Computed values

Compound  Space group  Case  Theory  Remark  Result
tetragonal germanium(IV) oxide  -  N at the O position (NO), N↑ − N↓ equivalent to 1 μB at q = 0 and 0 μB at q = -1  DFT-HSE06  -  total mass-weighted distortion ΔQ (0/-1) 1.73 amu^½ Å; ΔR_max between charge states 0 and -1 0.13 Å
α-quartz silicon(IV) oxide  -  interstitial Na complexed with Hf at the Si position (Na_i–Hf_Si), N↑ − N↓ equivalent to 1 μB at q = 0 and 0 μB at q = -1  DFT-r2SCAN  one charge is never the lowest (negative U)  total mass-weighted distortion ΔQ (0/-1) 16.10 amu^½ Å; ΔR_max between charge states 0 and -1 1.52 Å
A-type lanthanum sesquioxide  -  C at the La position (CLa), total magnetic moment 1 μB for q = -2 and 2 μB for q = -3, metastable configuration at q = -3  DFT-HSE06  it has rearranged away from the named sites; one charge is never the lowest (negative U); the same atoms are lower as another defect  total mass-weighted distortion ΔQ (-2/-3) 3.35 amu^½ Å; ΔR_max between charge states -2 and -3 0.27 Å
C (carbon)  Fd-3m  vacancy complexed with a substitutional Mg atom (VC–MgC), total magnetic moment 0 μB for q = 0 and 1 μB for q = -1, metastable configuration at q = -1  DFT-r2SCAN  may be a broken-symmetry spin state  total mass-weighted distortion ΔQ (0/-1) 0.38 amu^½ Å; ΔR_max between charge states 0 and -1 0.04 Å